| Formula | Space group | System | Functional | Remark | Result |
|---|---|---|---|---|---|
| Mg₂MnI₆ | P-31m | - | r2SCAN+rVV10 | doubtful | reciprocal of the direction-averaged inverse hole effective mass 1.111 m0 |
| Hf3Ge | P1 | Si substituting for Ge, 1 in 8 | r2SCAN meta-GGA | - | cell length a 5.429 Å; lattice constant b 8.195 Å; c-axis length 8.188 Å; avg. dopant–NN distance (9 neighbors) 2.802 Å; volume change per atom -0.292 % |
| body-centered cubic Au | - | substitutional Rh, 1 in every 32 substituted | DFT-LDA | - | mean density of states in a window of roughly ±0.4 eV centred on EF 0.372 states/eV per atom |
| Y₅Cu₄Ga | P4/mmm | substitutional Ge on the Ga site, 1 in every 4 substituted | DFT-LDA | - | mean density of states in a window of roughly ±0.4 eV centred on EF 0.781 states/eV per atom |
| Ti3Mo3Ge2Si | P31m | neutral Mo vacancy, 27-atom cell, from the pure elements | r2SCAN+rVV10 | doubtful: it includes the strain energy of another functional's geometry | formation energy 1.6 eV |
| Ti3NbGe8 | C222 | Hf substituting for Ti (site 2 of 2), 1 in 6 | HSE06 hybrid DFT | doubtful: it includes the strain energy of another functional's geometry | ΔE_sub 0.0 eV |
| AcFBrI | - | neutral Ac monovacancy in a sheet, simulation box of 36 atoms | r2SCAN meta-GGA | - | M_tot per cell 1 μ_B; largest on-site spin moment 0.473 μ_B |
| Sc₂Te | P4/nmm | - | DFT-LDA | - | theoretical energy band gap 0.0 eV |
| Sc₂C₃N₆ | R-3c | substitutional Ga on the C site, 1 in every 12 substituted | DFT (PBEsol) | - | M_tot per cell 1 μ_B; largest on-site spin moment 0.206 μ_B |
| Ti₂TaNi₂Al₅ | P4/mbm | neutral Al antisite on the Ti site, simulation box of 40 atoms | r2SCAN+rVV10 | - | mean density of states in a window of roughly ±0.4 eV centred on EF 0.571 states/eV per atom |
| ZnGa₂O₄ | I4₁/amd | substitutional Ag on the Ga site, 1 in every 8 substituted | HSE06 hybrid DFT | doubtful: it includes the strain energy of another functional's geometry | ΔE_sub 6.5 eV |
| LaRhPdSi₂ | I-4m2 | - | SevenNet-l3i5 (machine-learned potential) | without LO-TO splitting | maximum zone-center phonon frequency (no LO-TO splitting) 322 1/cm |
| Y₂Pd₅Si₂ | P4/mmm | - | r2SCAN meta-GGA | - | mean density of states in a window of roughly ±0.4 eV centred on EF 0.324 states/eV per atom |
| InSe₃ | P1 | substitutional Bi on the Se site (site 6 of 6), x_Bi = 2.78% | r2SCAN+D3(BJ) | - | cell length a 4.089 Å; lattice constant b 7.049 Å; c-axis length 8.998 Å; avg. dopant–NN distance (2 neighbors) 2.719 Å; volume change per atom 0.988 % |
| Sr2CuWO6 | I4/m | (100) surface, 5.4 Å film | PET-OMat-S (machine-learned potential) | - | surface energy per unit area 0.7 J/m² |
| BaMnWO₆ | P312 | neutral O monovacancy, 27 atoms per supercell, pure elements as reference | r2SCAN+rVV10 | - | formation energy 3.2 eV |